Simulation summary

Formula; Space group; Case; Method; Remark; ⁹¹Zr quadrupole coupling constant CQ [MHz]; Spin-up minus spin-down electron count in the atom's Voronoi cell [electrons]
monoclinic zirconium(IV) oxide; No. 14; F–Ge complex (FO–GeZr), charge 0, spin 1/2, on the O site with 3 Zr at a mean 2.09 Å, about C1 symmetry, nucleus: Zr with 7 O at 2.06 to 2.28 Å, 3.74 Å from the atom with the most spin; DD-PBE0 on HSE06 geometries; this charge is never the stable one; -20.9; 0.004